| Formula | Space group | Case | Functional | Remark | Result |
|---|---|---|---|---|---|
| Nb3V3IrAu | R3, #146 | - | PBEsol | - | density of states within about 0.4 eV of the Fermi energy 1.052 states/eV per atom; Voigt–Reuss–Hill shear modulus 94.14 GPa; Hill-averaged Young's modulus 247.6 GPa; largest normal-mode wavenumber at the simulation cell's Brillouin-zone center 298.9 cm-1; energy of mixing ΔE_mix (reference states: V6IrAu and Nb6IrAu, both in space group Pm-3) 38.15 meV per atom; ν_VRH 0.315 |
| L12 Ni3Ge | Pm-3m | - | r²SCAN+rVV10 | doubtful: the average over energy may be far from the value at the Fermi level itself, and can even change the other way | density of states within about 0.4 eV of the Fermi energy 0.641 states/eV per atom |
| CaCu2O3 | Pmmn | Ga substituting for Cu, 1 in 16 | PBEsol | - | density of states within about 0.4 eV of the Fermi energy 0.292 states/eV per atom |
| Pd2In3 | P-3m1, #164 | substitutional Nb on the Pd site, 16.7% Nb | r²SCAN+D3(BJ) | - | density of states within about 0.4 eV of the Fermi energy 0.422 states/eV per atom |
| ordered Sr0.75Ca0.25Al2 | R3m, #160 | - | HSE06 | - | density of states within about 0.4 eV of the Fermi energy 0.464 states/eV per atom |
| LaZrSi | P4/nmm | Nb substituting for Zr, 1 in 8 | optPBE-vdW | - | density of states within about 0.4 eV of the Fermi energy 1.174 states/eV per atom |
| CaLaAgSi3 | Fmmm | Ga substituting for Si (site 1 of 2), 1 in 12 | BEEF-vdW | - | density of states within about 0.4 eV of the Fermi energy 0.379 states/eV per atom |
| TaSe3 | P21/m | Sr substituting for Ta (site 1 of 2), 1 in 12 | LDA | - | density of states within about 0.4 eV of the Fermi energy 0.205 states/eV per atom |
| Mn5Si3-type Zr5Si3 | P63/mcm, #193 | substitutional Ir on the Zr site (8-fold site), 1 in 20 | MS-B86bl | - | density of states within about 0.4 eV of the Fermi energy 0.575 states/eV per atom |
| Ni3Au2CuSn6 | P-31m, #162 | - | PBEsol | - | density of states within about 0.4 eV of the Fermi energy 0.431 states/eV per atom; Voigt–Reuss–Hill shear modulus 42.85 GPa; Hill-averaged Young's modulus 114.1 GPa; second-order elastic constant C11 154.2 GPa; second-order elastic constant C12 92.48 GPa; second-order elastic constant C13 85.99 GPa |
| MnAl12 | Im-3, #204 | substitutional Re on the Mn site, 1 in 4 | r²SCAN | - | density of states within about 0.4 eV of the Fermi energy 0.267 states/eV per atom |
| Ag6ZnGa5 | C2/m, #12 | - | LDA | - | density of states within about 0.4 eV of the Fermi energy 0.324 states/eV per atom |